Computed values

With rev-vdW-DF2, we obtain for InEt3 adsorbed on bare Cu(111) (coverage 0.67 per nm², intact) (remark: at best metastable, as a reacted form is lower in r2SCAN+rVV10) a length of the shortest adsorbate-to-surface In-Cu bond of 2.83 Å.